When Na2TlTbCl6 [R3] is calculated with r²SCAN+rVV10, the electron density of states mass is 6.7 m_e, the effective density of conduction states at 300 K is 4.4e+20 per cm³, the distance to the next conduction band is 0.04 eV, the hole mass is 4.3 m_e, the hole density of states mass is 5.0 m_e and the effective density of valence states at 300 K is 2.8e+20 per cm³.
We ran r²SCAN+U on TlTi2F7 [Cmmm] and found that its electron density of states mass is 13 m_e, its effective density of conduction states at 300 K is 1.2e+21 per cm³, its distance to the next conduction band of its spin is 0.01 eV, its hole mass is 24 m_e, its hole density of states mass is 22 m_e and its effective density of valence states at 300 K is 2.5e+21 per cm³.
When KCuUS4 [P-1] is calculated with r2SCAN, the electron density of states mass is 8.1 m_e, the effective density of conduction states at 300 K is 5.7e+20 per cm³, the distance to the next conduction band of its spin is 0.02 eV, the distance to the conduction bottom of the other spin is 0.01 eV, the hole mass is 7.8 m_e and the hole density of states mass is 7.6 m_e.
When CsTlMo2O8 [P-3m1] is calculated with r2SCAN, the electron density of states mass is 15 m_e, the effective density of conduction states at 300 K is 1.5e+21 per cm³, the distance to the next conduction band is 1.16 eV, the hole mass is 4.9 m_e, the hole density of states mass is 16 m_e and the effective density of valence states at 300 K is 1.6e+21 per cm³.
We ran r2SCAN on Rb2LiCuH4 [Fddd] and found that its electron density of states mass is 0.73 m_e, its effective density of conduction states at 300 K is 1.6e+19 per cm³, its distance to the next conduction band is 1.04 eV, its hole mass is 4.1 m_e, its hole density of states mass is 6.4 m_e and its effective density of valence states at 300 K is 4e+20 per cm³.
We ran r2SCAN on Bi6ZnO8(SO4)2 [C2] and found that its electron density of states mass is 0.96 m_e, its effective density of conduction states at 300 K is 2.4e+19 per cm³, its distance to the next conduction band is 0.39 eV, its hole mass is 3.6 m_e, its hole density of states mass is 5.5 m_e and its effective density of valence states at 300 K is 3.3e+20 per cm³.
When Ra2AcTaO6 [C2/m] is calculated with r2SCAN, the electron density of states mass is 0.92 m_e, the effective density of conduction states at 300 K is 2.2e+19 per cm³, the distance to the next conduction band is 1.04 eV, the hole mass is 1.8 m_e, the hole density of states mass is 6.2 m_e and the effective density of valence states at 300 K is 3.9e+20 per cm³.
When Cs2GaVBr6 [Fm-3m] is calculated with r²SCAN+U+rVV10, the electron density of states mass is 9.1 m_e, the effective density of conduction states at 300 K is 6.9e+20 per cm³, the distance to the next conduction band of its spin is 0.99 eV, the hole mass is 0.53 m_e, the hole density of states mass is 0.93 m_e and the effective density of valence states at 300 K is 2.3e+19 per cm³.
When C34H28Cl4Cu2N2O8 [P-1] is calculated with r²SCAN+rVV10, the electron density of states mass is 17 m_e, the effective density of conduction states at 300 K is 1.8e+21 per cm³, the distance to the next conduction band of its spin is 0.83 eV, the hole mass is 3.4 m_e, the hole density of states mass is 7.7 m_e and the effective density of valence states at 300 K is 5.4e+20 per cm³.
When C8H6O4 [P-1] is calculated with r²SCAN+rVV10, the electron density of states mass is 7.5 m_e, the effective density of conduction states at 300 K is 5.2e+20 per cm³, the distance to the next conduction band is 0.17 eV, the hole mass is 7.3 m_e, the hole density of states mass is 8.8 m_e and the effective density of valence states at 300 K is 6.5e+20 per cm³.
When K3YNp2S6 [C2/m] is calculated with r²SCAN+rVV10, the electron density of states mass is 0.72 m_e, the effective density of conduction states at 300 K is 1.5e+19 per cm³, the distance to the next conduction band of its spin is 0.49 eV, the distance to the conduction bottom of the other spin is 0.36 eV, the hole mass is 1.4 m_e and the hole density of states mass is 1.6 m_e.
We ran r2SCAN on Cs3Cd2PaO6 [P-3m1] and found that its electron density of states mass is 1.0 m_e, its effective density of conduction states at 300 K is 2.7e+19 per cm³, its distance to the next conduction band is 1.36 eV, its hole mass is 1.8 m_e, its hole density of states mass is 3.1 m_e and its effective density of valence states at 300 K is 1.4e+20 per cm³.
When Rb2NaZrOF5 [I4mm] is calculated with r2SCAN, the electron density of states mass is 8.6 m_e, the effective density of conduction states at 300 K is 6.3e+20 per cm³, the distance to the next conduction band is 0.34 eV, the hole mass is 6.1 m_e, the hole density of states mass is 11 m_e and the effective density of valence states at 300 K is 9.2e+20 per cm³.
When K5CuP2 [R-3m] is calculated with r²SCAN+rVV10, the electron density of states mass is 0.28 m_e, the effective density of conduction states at 300 K is 3.7e+18 per cm³, the distance to the next conduction band is 1.40 eV, the hole mass is 3.8 m_e, the hole density of states mass is 13 m_e and the effective density of valence states at 300 K is 1.2e+21 per cm³.
When Na3La2UTe6 [C2/m] is calculated with r²SCAN+rVV10, the electron density of states mass is 1.2 m_e, the effective density of conduction states at 300 K is 3.4e+19 per cm³, the distance to the next conduction band of its spin is 0.26 eV, the hole mass is 9.7 m_e, the hole density of states mass is 9.3 m_e and the effective density of valence states at 300 K is 7.1e+20 per cm³.
We ran r²SCAN+U on ZrMoO4 [I4_1/amd] and found that its electron density of states mass is 2.3 m_e, its effective density of conduction states at 300 K is 8.9e+19 per cm³, its distance to the next conduction band of its spin is 0.00 eV, its distance to the conduction bottom of the other spin is 0.51 eV, its hole mass is 2.1 m_e and its hole density of states mass is 3.2 m_e.